Simulation summary

formula, symmetry, system, method, remark, result
HfSiO4, I41/amd, "Si on Hf's site next to interstitial H, in its lowest form at each charge", r²SCAN, not checked against measurements, "relaxation volume in charge state -1 with the Fermi level at the valence band maximum 9.0 Å³; relaxation volume (charge state -1, electron reservoir at the CBM) 5.0 Å³; linear strain dependence of the formation energy under in-plane biaxial tension on (001), defect charge -1, Fermi level pinned at the valence band edge -188 meV/%; lowest slope of formation energy vs. tensile strain among defect orientations, uniaxial stress along [100], charge -1, Fermi level at the valence band maximum -116 meV/%; max ∂E_form/∂ε for [100] uniaxial stress, tension positive, maximum taken over orientations, charge state q = -1, ε_F = VBM -62 meV/%"
α-GaN, -, "vacancy–S complex (VN–SN), in its lowest form at each charge", HSE, the pair may not be bound; not checked against measurements, "relaxation volume in charge state +2 with the Fermi level at the valence band maximum 12.7 Å³; relaxation volume (charge state +2, electron reservoir at the CBM) 24.9 Å³; linear strain dependence of the formation energy under in-plane biaxial tension on (001), defect charge +2, Fermi level pinned at the valence band edge -257 meV/%; lowest slope of formation energy vs. tensile strain among defect orientations, uniaxial stress along [100], charge +2, Fermi level at the valence band maximum -111 meV/%; max ∂E_form/∂ε for [100] uniaxial stress, tension positive, maximum taken over orientations, charge state q = +2, ε_F = VBM -67 meV/%"
zinc-blende GaSb, F-43m, "vacancy–Ga complex (VSb–GaSb), in its lowest form at each charge", DD-r²SCAN, not checked against measurements, "Ω_rel at q = 0 -23.5 Å³; lowest (most negative or least positive) strain derivative of the formation energy among defect orientations, (001) biaxial tension, q = 0 50 meV/%; largest (most positive or least negative) strain derivative of the formation energy among defect orientations, (001) biaxial tension, q = 0 132 meV/%; lowest slope of formation energy vs. tensile strain among defect orientations, uniaxial stress along [110], charge 0 -9 meV/%; highest slope of formation energy vs. tensile strain among defect orientations, uniaxial stress along [110], charge 0 137 meV/%"
V2AlC, P6_3/mmc, "Cl hopping between interstitial positions, at the highest saddle for diffusion in three dimensions, Cl next to 6 V, host C displaced off the lattice sites", r²SCAN, "rough, from a coarse k-mesh", defect relaxation volume 19.0 Å³
IrSi, Pnma, "Br migration by the interstitial mechanism, at rest Br takes a site of Si and pushes that atom out, at the highest saddle for diffusion in three dimensions, Br next to 4 Si and 2 Ir, host Si displaced off the lattice sites", r²SCAN, "rough, from a coarse k-mesh", defect relaxation volume 23.2 Å³
Al2La, Fd-3m, interstitial O next to a vacancy of Al, r²SCAN, -, "Ω_rel (supercell size: 192 sites) 3.7 Å³; separation between the defect atom and its nearest Al neighbour 1.79 Å; offset of the O atom from the centre of the vacant lattice site 1.78 Å; Q_Bader(O), defect atom -1.53 e"
α-Al2O3, -, "Y–Ca complex (YAl–CaAl), in its lowest form at each charge", DD-r²SCAN, not checked against measurements, Ω_rel at q = 0 24.3 Å³
Ag, Fm-3m, "C in an interstitial position (C_i), most stable site, C next to 6 Ag", r²SCAN, "rough, from a coarse k-mesh", defect relaxation volume 7.1 Å³
rock-salt TaC, Fm-3m, "Au on Ta's site next to a vacancy of Ta, in the lowest form on its migration path", RPBE, a rival form or path lies close; not checked against measurements, defect relaxation volume 5.8 Å³
Si-I, -, "B–Au complex (BSi–AuSi), in its lowest form at each charge", DD-r²SCAN, the spin is unsure; the pair may not be bound, "relaxation volume in charge state -1 with the Fermi level at the valence band maximum -13.5 Å³; relaxation volume (charge state -1, electron reservoir at the CBM) -10.8 Å³; linear strain dependence of the formation energy under in-plane biaxial tension on (001), defect charge -1, Fermi level pinned at the valence band edge 106 meV/%; lowest slope of formation energy vs. tensile strain among defect orientations, uniaxial stress along [110], charge -1, Fermi level at the valence band maximum 41 meV/%; max ∂E_form/∂ε for [110] uniaxial stress, tension positive, maximum taken over orientations, charge state q = -1, ε_F = VBM 58 meV/%"
cubic diamond (C), -, "Ge–B complex (GeC–BC), in its lowest form at each charge", r²SCAN, -, "Ω_rel at q = 0 12.4 Å³; biaxial strain coefficient of the formation energy, (001) plane, tensile strain positive, charge state q = 0 -621 meV/%; lowest slope of formation energy vs. tensile strain among defect orientations, uniaxial stress along [110], charge 0 -344 meV/%; highest slope of formation energy vs. tensile strain among defect orientations, uniaxial stress along [110], charge 0 -268 meV/%"
Si2N2O, Cmc2_1, "Co in an interstitial position (Co_i), in the lowest form on its migration path", HSE, a rival form or path lies close; not checked against measurements, Ω_rel at q = 0 -3.5 Å³
monoclinic ZrO2, -, "Ti–N complex (TiZr–NO), in its lowest form at each charge", HSE, not checked against measurements, "relaxation volume in charge state -1 with the Fermi level at the valence band maximum -3.8 Å³; relaxation volume (charge state -1, electron reservoir at the CBM) -3.2 Å³; linear strain dependence of the formation energy under in-plane biaxial tension on (001), defect charge -1, Fermi level pinned at the valence band edge 59 meV/%; formation energy change per unit tensile strain under [100] uniaxial stress, q = -1, E_F at the valence band maximum -11 meV/%"
MoP, P-6m2, "C trapped at a vacancy of P, C next to 6 Mo", r²SCAN, "rough, from a coarse k-mesh", defect relaxation volume -7.9 Å³
ZrSiO4, I4_1/amd, "vacancy–N complex (VO–NO), in the lowest form on its migration path", r²SCAN, a rival form or path lies close; not checked against measurements, "relaxation volume in charge state -1 with the Fermi level at the valence band maximum -0.3 Å³; relaxation volume (charge state -1, electron reservoir at the CBM) -4.7 Å³"
tetragonal GeO2, -, "Ge-site vanadium, in its lowest form at each charge", HSE, not checked against measurements, Ω_rel at q = 0 1.2 Å³
zinc-blende GaAs, -, "vacancy–Se complex (VAs–SeAs), in the lowest form on its migration path", GGA-PBEsol, the pair may not be bound; a rival form or path lies close; the same calculation in r2SCAN missed its lab check, "relaxation volume in charge state +2 with the Fermi level at the valence band maximum -3.9 Å³; relaxation volume (charge state +2, electron reservoir at the CBM) 30.4 Å³"
sphalerite (ZnS), -, "H–Ag complex (H_i–Ag_Zn), in its lowest form at each charge", DD-r²SCAN, not checked against measurements, "Ω_rel at q = 0 15.6 Å³; biaxial strain coefficient of the formation energy, (001) plane, tensile strain positive, charge state q = 0 -62 meV/%; lowest slope of formation energy vs. tensile strain among defect orientations, uniaxial stress along [110], charge 0 -36 meV/%; highest slope of formation energy vs. tensile strain among defect orientations, uniaxial stress along [110], charge 0 -28 meV/%"
polar orthorhombic HfO2, Pca2_1, "Y–C complex (YHf–CO), in its lowest form at each charge", HSE, not checked against measurements, "relaxation volume in charge state +1 with the Fermi level at the valence band maximum 10.8 Å³; relaxation volume (charge state +1, electron reservoir at the CBM) 12.2 Å³; linear strain dependence of the formation energy under in-plane biaxial tension on (001), defect charge +1, Fermi level pinned at the valence band edge -251 meV/%; formation energy change per unit tensile strain under [100] uniaxial stress, q = +1, E_F at the valence band maximum -17 meV/%"
HfZrO4, Pc, "W–Mg complex (WHf–MgHf), an ordered alloy, in its lowest form at each charge", r²SCAN, not checked against measurements, "relaxation volume in charge state -2 with the Fermi level at the valence band maximum -0.2 Å³; relaxation volume (charge state -2, electron reservoir at the CBM) -4.4 Å³"
Ni2Si, Pnma, "He at a vacancy trap on the Si sublattice, He next to 10 Ni", r²SCAN, "rough, from a coarse k-mesh", defect relaxation volume -0.7 Å³
alpha-quartz SiO2, -, "O–Ge complex (O_i–Ge_Si), in its lowest form at each charge", HSE, not checked against measurements, "relaxation volume in charge state -1 with the Fermi level at the valence band maximum 13.7 Å³; relaxation volume (charge state -1, electron reservoir at the CBM) -3.2 Å³"
CoSi, P2_13, "B at a vacancy trap on the Si sublattice, B next to 7 Co and 6 Si", r²SCAN, "rough, from a coarse k-mesh", defect relaxation volume -4.5 Å³
w-AlN, -, "Ti–Be complex (TiAl–BeAl), in its lowest form at each charge", r²SCAN, not checked against measurements, "relaxation volume in charge state +1 with the Fermi level at the valence band maximum 1.0 Å³; relaxation volume (charge state +1, electron reservoir at the CBM) 7.8 Å³; linear strain dependence of the formation energy under in-plane biaxial tension on (001), defect charge +1, Fermi level pinned at the valence band edge 71 meV/%; lowest slope of formation energy vs. tensile strain among defect orientations, uniaxial stress along [100], charge +1, Fermi level at the valence band maximum 25 meV/%; max ∂E_form/∂ε for [100] uniaxial stress, tension positive, maximum taken over orientations, charge state q = +1, ε_F = VBM 26 meV/%"